[RPBE on rescaled rev-vdW-DF2 geometries] subsurface interstitial B under the Cu(110) surface, 1.8 B atoms/nm², most stable site up to 2.15 Å deep (remark: the same calculation in rev-vdW-DF2 missed its lab check on pure metals; a host atom moved far off its site): incorporation energy of B with μ_B = E(BH3) − 3/2 E(H2) (gas-phase molecules, negative when exothermic) = 0.36 eV, ΔE relative to on-surface B = -0.01 eV
[rev-vdW-DF2] subsurface interstitial F under the N-terminated ε-TaN(10-11) surface, 1.2 F/nm², most stable site at depth ≤ 2.15 Å (remark: this method missed its lab check on pure metals; metastable, as a structure with a displaced host atom lies lower): formation energy of absorbed fluorine from HF(g) with ½ H2(g) as byproduct (negative means exothermic) = 1.66 eV, ΔE relative to on-surface F = 4.08 eV
[RPBE on rescaled rev-vdW-DF2 geometries] subsurface boron occupying an interstitial position in Al-terminated NiAl(100), most stable subsurface site at depths of 2.15 to 4.3 Å, 1.5 B per nm² (remark: the same calculation in rev-vdW-DF2 missed its lab check on pure metals; the clean slab may be magnetic; run without spin, though it may be magnetic): incorporation energy of B with μ_B = E(BH3) − 3/2 E(H2) (gas-phase molecules, negative when exothermic) = 1.51 eV
[r2SCAN+rVV10 on rescaled rev-vdW-DF2 geometries] silicon interstitial in the subsurface region of Rh(110), most stable subsurface site at depths of 2.15 to 4.3 Å, 1.6 Si per nm² (remark: the same calculation in rev-vdW-DF2 missed its lab check on pure metals; metastable, as a structure with a displaced host atom lies over 1 eV lower): absorption energy (Si taken from solid Si, negative if exothermic) = 1.81 eV, ΔE relative to on-surface Si = 3.88 eV
[RPBE on rescaled rev-vdW-DF2 geometries] interstitial phosphorus just below the Si/Ti-terminated (0001) surface of Ti5Si3, most stable subsurface site at depths of 2.15 to 4.3 Å, 2.1 P per nm² (remark: the same calculation in rev-vdW-DF2 missed its lab check on pure metals): incorporation energy of P with μ_P = E(PH3) − 3/2 E(H2) (gas-phase molecules, negative when exothermic) = -1.95 eV, ΔE relative to on-surface P = -0.32 eV
[rev-vdW-DF2] Al-terminated γ-TiAl(110) with subsurface interstitial C, indices of the four-atom cell, 1.5 C atoms/nm², most stable site up to 2.15 Å deep (remark: this method missed its lab check on pure metals): E_abs(C) relative to gas-phase CH4 minus 2 H2 (negative = energetically favorable) = 0.27 eV, ΔE relative to on-surface C = -0.96 eV